r2SCAN on HSE06 geometries predicts that V_N in aluminum nitride (AlN) (charge 0, spin 1/2, about Cs symmetry, nucleus: Al with 4 N at 1.88 to 1.89 Å, 3.05 Å from the atom with the most spin) (remark: the isotropic part lacks core polarization) has an isotropic component of the aluminum-27 hyperfine interaction of 22.1 MHz and a ²⁷Al anisotropic hyperfine constant b (A∥ = a + 2b) of 1.78 MHz.

HSE predicts that Si on Al's site next to a vacancy of O in alpha-Al2O3 in R-3c (charge 0, spin 1/2, about C1 symmetry, nucleus: Al with 5 O at 1.85 to 2.00 Å, 3.48 Å from the atom with the most spin) (remark: this charge is never the stable one; the isotropic part lacks core polarization) has an isotropic component of the aluminum-27 hyperfine interaction of 261 MHz and a ²⁷Al anisotropic hyperfine constant b (A∥ = a + 2b) of 15.3 MHz.